When ScInN2 [C2/m] (under biaxial strain of +3% in the (001) plane) is calculated with r²SCAN, the longest distance from In to its first shell of neighbours is 2.414 Å and the strain normal to the (001) plane is -2.281 %.